{"formula": "Ir(CH2CHCH2)(CO)/Ir(211) adsorption system", "xc": "rev-vdW-DF2", "shortest bond between an Ir atom of the adsorbate and an Ir atom of the surface [Å]": 2.67, "shortest C-Ir distance (adsorbate C, surface Ir) [Å]": 2.10, "d(C–C) in the adsorbate [Å]": 1.48, "length of the longest Ir-C bond within the adsorbed species [Å]": 2.14, "d(C–O) in the adsorbate [Å]": 1.16}